DFT results

- ScTa3S6 in P6322, temperature: 300: Boltzmann equation in r2SCAN isotropic average of the lattice thermal conductivity at 300 K at the r2SCAN level 22.1 W/m·K, lowest directional κL at 300 K (r2SCAN, phonon BTE) 8.43 W/m·K, highest-to-lowest directional ratio of lattice thermal conductivity κl at 300 K obtained by solving the BTE with r2SCAN force constants 3.43, r2SCAN BTE mode-averaged phonon linewidth normalized by frequency at 300 K 0.40 %, proportion of κL due to wave-like phonon tunnelling at 300 K (Boltzmann equation, r2SCAN) 0.61 %
- GaInO6Te in P312, no. 149, temperature: 300: Boltzmann equation in r2SCAN isotropic average of the lattice thermal conductivity at 300 K at the r2SCAN level 15.0 W/m·K, lowest directional κL at 300 K (r2SCAN, phonon BTE) 13.81 W/m·K, highest-to-lowest directional ratio of lattice thermal conductivity κl at 300 K obtained by solving the BTE with r2SCAN force constants 1.13, r2SCAN BTE mode-averaged phonon linewidth normalized by frequency at 300 K 1.13 %, proportion of κL due to wave-like phonon tunnelling at 300 K (Boltzmann equation, r2SCAN) 1.39 %
- As2OsP2 in P2_1/c, no. 14, temperature: 300: Boltzmann equation in r2SCAN isotropic average of the lattice thermal conductivity at 300 K at the r2SCAN level 25.7 W/m·K, lowest directional κL at 300 K (r2SCAN, phonon BTE) 23.75 W/m·K, highest-to-lowest directional ratio of lattice thermal conductivity κl at 300 K obtained by solving the BTE with r2SCAN force constants 1.16, r2SCAN BTE mode-averaged phonon linewidth normalized by frequency at 300 K 0.36 %, proportion of κL due to wave-like phonon tunnelling at 300 K (Boltzmann equation, r2SCAN) 0.28 %
- Al4As5Ga in R3m, no. 160, temperature: 300: Boltzmann equation in r2SCAN isotropic average of the lattice thermal conductivity at 300 K at the r2SCAN level 48.4 W/m·K, lowest directional κL at 300 K (r2SCAN, phonon BTE) 33.16 W/m·K, highest-to-lowest directional ratio of lattice thermal conductivity κl at 300 K obtained by solving the BTE with r2SCAN force constants 1.69, r2SCAN BTE mode-averaged phonon linewidth normalized by frequency at 300 K 0.30 %, proportion of κL due to wave-like phonon tunnelling at 300 K (Boltzmann equation, r2SCAN) 0.00 %